Calculated properties

DFT-PBEsol predicts that hcp Co in P63/mmc, no. 194 (at 20 GPa) has a net magnetization of 1.51 μB/atom. In experiments on Co (hcp, P63/mmc) at ambient pressure, the saturation moment per atom is 1.71 μB.